Computed values

At the r²SCAN+rVV10 level, a free-standing HfO₂ slab (parent phase: polar orthorhombic Pca21, orientation: (111), cation layers: 5) (polar axis c, with 3 H2O taken up on each face per 45 Å² cell) (remark: not checked against measurements; sensitive to the arrangement of H; the k-mesh can miss a band edge) shows an ionization potential E_vac − E_VBM at the positively polarized surface of 4.90 eV, an ionisation energy I of the surface with negative bound charge of 7.00 eV, an electron affinity (positive polarization face) of 1.13 eV, an E_vac − E_CBM at the negative polar face of 3.22 eV and a computed band gap Eg (counting any surface states) of 3.77 eV.
At the r²SCAN+rVV10 level, a free-standing ZrO₂ slab (parent phase: polar orthorhombic Pca21, orientation: (111), cation layers: 5) (polar axis c, with 6 H2O taken up on each face per 46 Å² cell) (remark: not checked against measurements; some molecules are loosely bound and turn easily; sensitive to the arrangement of H; the k-mesh can miss a band edge) shows an ionization potential E_vac − E_VBM at the positively polarized surface of 4.48 eV, an ionisation energy I of the surface with negative bound charge of 7.22 eV, an electron affinity (positive polarization face) of 1.22 eV, an E_vac − E_CBM at the negative polar face of 3.97 eV and a computed band gap Eg (counting any surface states) of 3.25 eV.